First-principles data

1. CaZn2P (No. 8): PBEsol mean distance d_avg of the 2 nearest atoms from the Zn site 2.345 Å